formula & space group & method & remark & result \\
\hline
CaPbO3 & Pnma & r2SCAN & the crystal is unstable & energy to give off O2 0.61 eV per molecule \\
KCd$_{2}$IO$_{6}$ & R3, rhombohedral & r2SCAN & - & energy to give off O2 0.69 eV per molecule; mass that the first step gives off as O2 3.3 % \\